Calculated properties

tetragonal SnRh$_{6}$V (space group P4/mmm, No. 123) was studied in r2SCAN, where its DOS at E$_{F}$ with SOC equals 0.60 per eV per atom.
pyrope (Al$_{2}$Mg$_{3}$Si$_{3}$O$_{12}$) was studied in r2SCAN, where its V$_{zz}$ at the Mg nucleus equals -1.09 ×10²¹ V/m², its η of the EFG at Mg equals 0.45, its unsigned quadrupole coupling constant (QCC) of Mg equals 5.26 MHz, its position of the highest-frequency peak in the magnesium NQR spectrum equals 1.52 MHz, its V$_{zz}$ at the Al nucleus equals 0.28 ×10²¹ V/m² and its η of the EFG at Al equals 0.00.
Within r2SCAN, monoclinic AuSc$_{3}$Ge$_{3}$ (space group C2/m, No. 12) is found to have an orbital-resolved DOS at E$_{F}$ for Sc 3d (eV⁻¹ per Sc atom) of 0.75, an orbital-resolved DOS at E$_{F}$ for Au 5d (eV⁻¹ per Au atom) of 0.095, an orbital-resolved DOS at E$_{F}$ for Ge 4s (eV⁻¹ per Ge atom) of 0.013 and an orbital-resolved DOS at E$_{F}$ for Ge 4p (eV⁻¹ per Ge atom) of 0.17.
Within r2SCAN, monoclinic Pu$_{4}$CaO$_{12}$ (space group C2/m, No. 12) is found to have an atomic volume of 16.1 A^3/atom.
LaRuIr2Al4 (space group R-3m) was studied in r2SCAN, where its unscreened Drude plasma energy equals 3.77 eV, its minimum Drude plasma frequency over polarization directions equals 2.19 eV, its lowest plasmon frequency equals 16.24 eV, its Q$_{LSP}$ (−ε′/ε″) at 633 nm equals 0.02, its opaque-surface solar absorptance α$_{sol}$ equals 47 % and its T$_{lum}$ (film thickness 10 nm) equals 33 %.
Within r2SCAN+rVV10, C12H10CdN2O4 (space group I4122) is found to have a 2p orbital population per N atom (occupied states) of 3.6, a mean energy of the filled nitrogen 2p states measured from the valence band edge of -4.35 eV, a 1s orbital population per H atom (occupied states) of 0.7, a mean energy of the filled hydrogen 1s states measured from the valence band edge of -5.90 eV, a 4d orbital population per Cd atom (occupied states) of 10 and a mean energy of the filled cadmium 4d states measured from the valence band edge of -5.99 eV.
Within r2SCAN, hexagonal Ni$_{8}$ZrLaB$_{2}$ (space group P6/mmm, No. 191) is found to have an unscreened plasma frequency of 3.27 eV, an RMS Fermi velocity of 3.35 ×10⁵ m/s, an interconnect figure of merit ρλ of 16.6 ×10⁻¹⁶ Ω m², a plasma frequency along the direction where it is lowest of 2.56 eV, a maximum plasma frequency of 4.35 eV and a ρλ along the most favorable axis of 10.4 ×10⁻¹⁶ Ω m².
The Mössbauer hyperfine parameters of 119Sn in orthorhombic SnCa$_{2}$S$_{4}$ (space group Cmmm, No. 65) was studied in r2SCAN+rVV10, where its Sn Mössbauer isomer shift with respect to CaSnO$_{3}$ or SnO$_{2}$ equals 1.08 mm/s, its QS(Sn) equals -0.16 mm/s, its V$_{zz}$ at the Sn nucleus equals 1.94 ×10²¹ V/m² and its η of the EFG at Sn equals 0.39.
Within r2SCAN, orthorhombic IrTi$_{6}$C$_{4}$ (space group Cmcm, No. 63) is found to have a ⟨V$_{Bader}$⟩(Ti) of 8.9 Å3, a ⟨V$_{Bader}$⟩(Ir) of 25.4 Å3 and a ⟨V$_{Bader}$⟩(C) of 13.1 Å3.
monoclinic USrCs$_{2}$Se$_{4}$ (space group P2/m, No. 10) was studied in r2SCAN+rVV10, where its magnitude of the U spin magnetic moment with spin-orbit coupling equals 1.89 μ_B.
Hf3CBi (space group Cmcm) was studied in r2SCAN, where its ⟨q$_{Bader}$⟩(Hf) equals 1.29 e, its ⟨q$_{Bader}$⟩(C) equals -2.34 e and its ⟨q$_{Bader}$⟩(Bi) equals -1.54 e.
Rb2In2B2P4O16(OH)2 (space group P-1) was studied in r2SCAN, where its C44 equals 37.4 GPa, its C55 equals 36.4 GPa, its C66 equals 45.3 GPa, its C14 equals -10.1 GPa, its C15 equals 2.1 GPa and its C16 equals -0.2 GPa.
tetragonal Cr$_{2}$BiNaO$_{8}$ (space group I$\bar{4}$m2, No. 119) was studied in r2SCAN, where its average electron effective mass equals 1.50 m_e.
CmP3O9 (space group C2221) was studied in r2SCAN, where its theoretical minimum vertical gap between the valence and conduction bands equals 4.76 eV.
Within r2SCAN+rVV10, CaLaAgTe3 (space group P21/m) is found to have a ∂E$_{g}$/∂p of -57.0 meV/GPa, a theoretical volumetric deformation potential of the energy gap of 2.25 eV, a theoretical volume deformation potential of the minimum direct band gap of 1.78 eV and a B of 39.4 GPa.
Within r2SCAN, hexagonal WB$_{4}$ (space group P6$_{3}$/mmc, No. 194) is found to have an atomic volume of 8.3 A^3/atom.